Within r2SCAN+rVV10, the etch step (*O)SiF3 + HCl(g) → *OH + SiClF3(g) (HCl breaking the last Si-O back bond; once the site has reacted with 2 HF) on amorphous SiO2 with a surface concentration of 1.4 free –OH sites/nm² (at the Si atom initially coordinated to three F at 1.56, 1.57 and 1.58 Å and one O at 1.59 Å, breaking the 1.59 Å bond, 1.45 nm² supercell) (remark: one patch of a glass that a learned potential made; one site of one small amorphous model; the surface is metastable, as it has a lower form) is found to have a slab HOMO energy vs. vacuum before the reaction step of -8.31 eV, a lowest unoccupied orbital energy of the initial slab on the absolute vacuum scale of -2.38 eV, a top of the slab's occupied states relative to vacuum at the end of the step, with any evolved gas removed of -8.30 eV and a bottom of the slab's unoccupied states relative to vacuum at the end of the step, with any evolved gas removed of -2.33 eV.
Within r2SCAN+rVV10, the etch step (*N)2(*NH)SiF + HF(g) + NH3(g) → (*N)2SiF2···*NH2 + NH3(g) (HF adding across the Si-N back bond (to *NH), with NH3 as the proton's relay) on amorphous Si3N4 with 4.3 F and 4.3 NH per nm² (at the Si that starts bonded to F at 1.59, N at 1.69, N at 1.80 and N at 1.84 Å, 1.16 nm² cell) (remark: one patch of a glass that a learned potential made; one site of one small amorphous model; the surface is metastable, as it has a lower form) is found to have a slab HOMO energy vs. vacuum before the reaction step of -6.24 eV and a lowest unoccupied orbital energy of the initial slab on the absolute vacuum scale of -2.20 eV.
The etch step F2(g) → F (on a further Si and its neighbour Si) + F (on the site's own Si), with the surface's Si-Si parted (the first reaction of F2 near the Si-Si chain bond of (*Si)(*SiH)SiF2; once the site has reacted with 1 HF) on Si(110), with one H on each top Si atom (1.25 nm² cell) was studied in r2SCAN+rVV10 (remark: its k-points omit Γ, so the gap may be too wide), where its slab HOMO energy vs. vacuum before the reaction step equals -5.50 eV and its lowest unoccupied orbital energy of the initial slab on the absolute vacuum scale equals -3.45 eV.
Within r2SCAN+rVV10, the reaction O-H* + SnMe(NMe2)3 → O-SnMe(NMe2)2* + HNMe2 (first ligand exchange) on amorphous InGaZnO4 with 6.9 OH per nm² (1.16 nm² cell) (remark: one patch of a glass that a learned potential made) is found to have a slab HOMO energy vs. vacuum before reaction of -5.87 eV, a position of the initial slab's lowest empty electronic state relative to E_vac of -4.00 eV, a top of the slab's occupied states referenced to vacuum after the step once any gaseous product has left of -4.58 eV and a position of the reacted slab's lowest empty electronic state relative to E_vac after release of any product gas of -3.65 eV.
Within r2SCAN+rVV10, the etch step *OH + *OH → *O + H2O(g) (H2O forming from OH and a neighbouring OH; once the site has reacted with 2 HCl) on clean rutile GeO2(110) surface (periodic slab with a lateral area of 1.07 nm²) (remark: sensitive to the slab's thickness; the initial surface may have a lower form) is found to have a slab HOMO energy vs. vacuum before the reaction step of -8.12 eV and a lowest unoccupied orbital energy of the initial slab on the absolute vacuum scale of -5.77 eV.
The etch step (*Ge)GeHCl2 + HF(g) + H2O(g) → *GeH + GeHCl2F(g) + H2O(g) (HF breaking the last Ge-Ge back bond, with H2O as the proton's relay) on Ge(111), with one H on each top Ge atom (1.25 nm² cell) was studied in r2SCAN+rVV10 (remark: its k-points omit Γ, so the gap may be too wide), where its slab HOMO energy vs. vacuum before the reaction step equals -5.13 eV, its lowest unoccupied orbital energy of the initial slab on the absolute vacuum scale equals -3.64 eV, its top of the slab's occupied states relative to vacuum at the end of the step, with any evolved gas removed equals -4.69 eV and its bottom of the slab's unoccupied states relative to vacuum at the end of the step, with any evolved gas removed equals -3.20 eV.
The etch step *Al + *OH + HCl(g) + H2O(g) → *Al-Cl + H2O(g) + H2O(g) (HCl turning OH into H2O, with H2O as the proton's relay) on (0001) surface of AlN with 3/4 of the first-layer aluminum atoms bonded to OH and 1/4 to H2O (periodic slab with a lateral area of 1.00 nm²) was studied in r2SCAN+rVV10 (remark: one edge is a state of the slab's back; other bonds change too; the polar slab has an unscreened field; the product has a lower form; the surface is metastable, as it has a lower form), where its top of the slab's occupied states relative to vacuum at the end of the step, with any evolved gas removed equals -6.80 eV and its bottom of the slab's unoccupied states relative to vacuum at the end of the step, with any evolved gas removed equals -3.45 eV.
Within HSE06//r2SCAN+rVV10, In0.5Ga0.5As(110) slab, initially bare, with Cl surface coverage of 11.0 atoms per square nanometre (lateral cell area of 1.46 nm²) (remark: a rebuilt layer, which a real surface needn't reach; r2SCAN+rVV10 missed its lab check on level shifts; the alloy is an ordered stand-in) is found to have a valence band maximum of the slab relative to vacuum of -7.27 eV and a conduction band minimum of the slab relative to vacuum of -5.74 eV.